r2SCAN meta-GGA run on Ru [P6_3/mmc, hexagonal], ordered alloy with Nb substituting for 1 of 16 Ru atoms, P-6m2 Ru15Nb cell, zero net charge, [0001] tensile loading, transverse and shear stresses relaxed finished: transverse strain along [2-1-10] at 11.1% tensile strain = -2.0 %, transverse strain along [2-1-10] at 12.5% tensile strain = -2.3 %, transverse strain along [2-1-10] at 15% tensile strain = -2.8 %
r2SCAN meta-GGA run on Cu [Fm-3m, cubic], ordered alloy with Be substituting for 1 of 16 Cu atoms, neutral Cu15Be cell of space group Im-3m, uniaxial tension along [110], other stress components relaxed finished: transverse strain along [001] at 1% tensile strain = -0.9 %, transverse strain along [001] at 2.5% tensile strain = -2.3 %, transverse strain along [001] at 5% tensile strain = -4.8 %, transverse strain along [001] at 6.2% tensile strain = -6.3 %, transverse strain along [001] at 7.5% tensile strain = -7.9 %, transverse strain along [001] at 10% tensile strain = -12.1 %